According to rSCAN, orthorhombic NbTi3O8 in Cmmm has an average DOS within approximately ±0.4 eV of the Fermi level of 0.362 states/eV per atom.

According to r2SCAN, orthorhombic AgAl in Pmmn (-1.2% biaxial strain in the (010) plane) has an average DOS within approximately ±0.4 eV of the Fermi level of 0.254 states/eV per atom.

According to LDA, the neutral Vac_N defect (site 1 of 2) in β-diniobium nitride in P-31m (calculated in a cell of 27 atoms) has an average DOS within approximately ±0.4 eV of the Fermi level of 0.521 states/eV per atom.

According to revTPSS, rock-salt tantalum monocarbide in Fm-3m (remark: doubtful) has an average DOS within approximately ±0.4 eV of the Fermi level of 0.298 states/eV per atom.

According to PBE, C14 SrMg2 in P6_3/mmc has an average DOS within approximately ±0.4 eV of the Fermi level of 0.730 states/eV per atom.

According to PBE, hexagonal HfWN2 in P-6m2 has an average DOS within approximately ±0.4 eV of the Fermi level of 0.292 states/eV per atom.

At the LDA level, MnFeNi6 in P4/mmm shows an average DOS within approximately ±0.4 eV of the Fermi level of 0.801 states/eV per atom, a spin polarization near EF of -25.57 % and a maximum site-projected spin moment of 3.422 μB.

According to PBE, In substituting for Ag in LiAg2 in P-3m1 (1 in 18) (remark: doubtful) has an average DOS within approximately ±0.4 eV of the Fermi level of 0.241 states/eV per atom.

According to PBE, the Se_S defect in pyrite copper disulfide (1/16 substitution) has an average DOS within approximately ±0.4 eV of the Fermi level of 0.497 states/eV per atom.

According to LAK, CsCl-type LiAg in Pm-3m has an average DOS within approximately ±0.4 eV of the Fermi level of 0.258 states/eV per atom.

At the r2SCAN level, the N_C defect (next to 3 Nb and 1 Si) in trigonal NbSiC2 in P3m1 (6.25% N doping) shows an average DOS within approximately ±0.4 eV of the Fermi level of 0.316 states/eV per atom.

According to PBE, As substituting for C (next to 1 Si and 3 Ta) in TaSiC2 in P63mc (1 in 16) has an average DOS within approximately ±0.4 eV of the Fermi level of 0.368 states/eV per atom.

According to WC, Si substituting for Be (6-fold site) in Be5Au in F-43m (2.5% Si) has an average DOS within approximately ±0.4 eV of the Fermi level of 0.163 states/eV per atom.

According to r2SCAN, the Ga_Al defect in cubic MoRu2Al in Fm-3m (1/8 substitution) has an average DOS within approximately ±0.4 eV of the Fermi level of 0.747 states/eV per atom.

At the r2SCAN level, iridium shows an average DOS within approximately ±0.4 eV of the Fermi level of 0.892 states/eV per atom.

According to LDA (VWN), cubic Nb3Sb in Pm-3n has an average DOS within approximately ±0.4 eV of the Fermi level of 0.762 states/eV per atom.